Calculated properties

DFT-PBEsol gives Mg₂MoO₅ in No. 5 an E_f of -2.35 eV per atom.

r2SCAN+rVV10 gives MgGa₂GeO₆ in No. 148 a median optical transition energy E_med of 11.16 eV.